Calculated properties

Crystal; System; Theory; Remark; Apparent activation barrier, referenced to the gas-phase reactant [eV]
Si2H6(ads) → 2 SiH3(ads) on Mo(110) with 8.0 preadsorbed O atoms per nm²; slab cell with a surface area of 1.12 nm²; RPBE//rev-vdW-DF2; the layer rearranges into a higher form than its reference, and a lower one may exist; -0.55
bond cleavage in SiH4* to yield SiH3* and H* on Ru(0001) with an acetylacetonate adlayer of 1.9 ligands nm⁻²; 1.59 nm² cell, acac: acetylacetonate; RPBE//rev-vdW-DF2; -; -1.52
reaction Rh(acac)(cod)* → Rh(CH3C(O)CHC(CH2)O)(cod)* + H* on Rh(111) precovered with 1.3 acac per nm²; 1.57 nm² cell, acac: acetylacetonate, cod: 1,5-cyclooctadiene; rev-vdW-DF2; "this method missed its lab check on clean surfaces' barriers; any barrier to entering the layer is left out"; -1.89
the reaction AlHCl2* → AlHCl* + Cl* on Ir(111); -; RPBE//rev-vdW-DF2; -; -1.77